Calculated properties

## Pd$_8$LaCa$_3$ (No. 160)
r2SCAN results
formation energy: -0.75 eV/atom

## CoSr$_4$O$_6$ (No. 167)
r2SCAN+U results
formation energy: -2.54 eV/atom